First-principles data

When tris(dimethylamino)silane adsorbed on a full inhibitor layer of aniline (bound by aniline → C6H6N* + ½ H2; 2.0 per nm²) on bare (110) face of tungsten (1.48 nm² surface unit cell) is calculated with optB88-vdW//r²SCAN+rVV10 (remark: not checked against measurements; its electronic state is in doubt), the molecular adsorption energy (negative if bound) is -1.08 eV.